r2SCAN+rVV10 run on CrRu3(10-10) surface (P63/mmc), film 11.5 angstroms in thickness (remark: doubtful: the cells may be in different spin or electronic states, so their differences needn't come from the stated change) finished: surface energy = 3.07 J/m2
PET-OMat-S (machine-learned potential) run on FeIr4Ru4(101) surface (I4/mmm), film 3.4 angstroms in thickness finished: surface energy = 2.90 J/m2
SevenNet-0 (machine-learned potential) run on D022 niobium trialuminide(100) surface, film 3.8 angstroms in thickness finished: surface energy = 1.77 J/m2
PBEsol run on As3GaIn3P(11-20) surface (P3m1), film 4.2 angstroms in thickness finished: surface energy = 0.46 J/m2
optB88-vdW run on Ca3Pd2As4 (C2/m), (110) surface, 8.1 Å film (remark: doubtful: it includes the strain energy of another functional's geometry) finished: surface energy = 0.86 J/m2
MACE-MPA-0 (machine-learned potential) run on MgPd2Ag6 (C2/m), (001) surface, 18.0 Å film finished: surface energy = 0.92 J/m2
vdW-DF-cx run on CsCl-type CdLu(110) surface, film 15.3 angstroms in thickness (remark: doubtful: it includes the strain energy of another functional's geometry) finished: surface energy = 1.29 J/m2
PET-OMat-S (machine-learned potential) run on AuBa2N2(010) surface (C2/c), film 8.5 angstroms in thickness finished: surface energy = 0.44 J/m2